formula; space group; case; functional; remark; CBM effective mass [m₀]
GaAgFr2F6; Fm-3m; -; r²SCAN+D3(BJ)-ATM; -; 0.42
Ge3Sn2SeTe4; I4mm; -; hybrid DFT (HSE06); doubtful: the gap is so narrow that the bands may be inverted; 0.18
NbTl2FrSe2S2; Fmm2; -; DFT (PBEsol); -; 0.55
IrNaSe2; R3m; -; DFT (LDA); -; 0.25
Ba2HFBr2; P-4m2; -; WC; -; 0.53
IrKTe2; P-3m1; -; DFT (PBEsol); -; 0.27
Al2Ga2As3Sb; Amm2; -; WC; -; 0.05
Mg2PbI6; C2/m; -; hybrid DFT (HSE06); -; 0.51
Pb4SSeTe2; Pm; -; DFT (LDA); doubtful; 0.28
InAgCa2Te4; I-42m; -; DFT (LDA); -; 0.17
Bi3Ca6IBr2; C2/m; -; AM05; -; 0.18
KBiSSe; R3m; -; DFT (PBEsol); -; 0.20
MgCd2HgS4; P3m1; -; DFT (r2SCAN); -; 0.15
SnCs2I3Br; I4mm; -; DFT (r2SCAN); -; 0.17
PbCdTl2Br6; R3; -; BLYP; -; 0.44
ZnAuCsTe2; Cmme; -; BEEF-vdW; doubtful; 0.37
Ge3Si; P-4m2; P = 8 GPa; DFT (LDA); doubtful: the gap is so narrow that the bands may be inverted; 0.38
Ag2BaSiSe4; I-42m; -; MS-B86bl; -; 0.17
LiIBr2; P6_3/mmc; -; DFT (PBEsol); -; 0.33
Pb2MgS2Se; P-3m1; -; DFT (r2SCAN); -; 0.29
MgZn6S6Se; R3m; -; DFT (r2SCAN); -; 0.19
SnSc2SiO7; Cm; -; HLE16; doubtful; 2.94
strontium metaborate; Cccm; -; DFT (r2SCAN); -; 0.88
YLaCN2O2; P3m1; -; DFT (PBEsol); doubtful; 1.51